First-principles data

formula, space group, theory, unscreened plasma energy of free electrons [eV], least unscreened plasma energy over polarisations [eV], lowest plasmon [eV], plasmonic quality −ε1/ε2 at 633 nm, sunlight absorbed by an opaque piece [%], daylight through a 10 nm film [%]
Sr2PtIn2, No. 12, r2SCAN meta-GGA, 3.41, 1.97, 10.73, 0.18, 42, 35
Ca2AgGa, Amm2, r2SCAN meta-GGA, 4.26, 3.41, 10.80, 0.70, 37, 38